crystal & space group & case & theory & result \\
\hline
MoWSi$_4$ & C2/m & (100) facet, film thickness 15.6 Å & PBE & work function 4.5 eV \\
CsCl-type SiRu & Pm$\bar{3}$m & - & PBE & electronic DOS in a window of about ±0.4 eV centered on the Fermi energy 0.143 states/eV per atom \\